Calculated properties

At the HSE06 hybrid DFT level, free-standing monolayer 2H-MoSe2 with V replacing Mo beside a missing Se atom (remark: such values missed their lab check) shows a transition level ε(1−/2−) measured from the VBM of 2.03 eV, a transition level ε(1−/2−) measured down from the CBM of -0.05 eV and a defect level ε(-1/-2) with respect to the vacuum level of -3.70 eV.

According to HISS, a vacancy of N next to a vacancy of Si in β-Si3N4 (space group P63/m) (on the N site with 3 Si neighbours at a mean 1.73 Å, net spin 0 μB at charge -1 and 1 μB at charge -2, in a metastable form at charge -1) (remark: one charge is never the lowest (negative U); this method missed its lab check) has a transition level ε(1−/2−) measured from the VBM of 2.24 eV and a transition level ε(1−/2−) measured down from the CBM of 4.39 eV.

At the dielectric-dependent range-separated hybrid r²SCAN level, substitutional Hf on the W site in freestanding 2H-WSe2 monolayer (remark: such values missed their lab check) shows a transition level ε(1+/0) measured from the VBM of 0.19 eV, a transition level ε(1+/0) measured down from the CBM of 2.38 eV, a defect level ε(+1/0) with respect to the vacuum level of -5.57 eV, a transition level ε(0/1−) measured from the VBM of 1.00 eV, a transition level ε(0/1−) measured down from the CBM of 1.58 eV and a defect level ε(0/-1) with respect to the vacuum level of -4.77 eV.

At the HSE06 hybrid DFT level, F_O–Si_Hf in ordered Hf0.5Zr0.5O2 (space group Pc) (alloy with ordered site occupancies, energetically preferred defect structure taken separately for each charge) (remark: its two charges lie on unlike sites or axes; not checked against measurements) shows a transition level ε(1+/1−) measured from the VBM of 5.04 eV, a pressure coefficient of ε(+1/-1) − E_V of 8 meV/GPa and a d(E_C − E_T)/dp, +1/-1 level of 3 meV/GPa.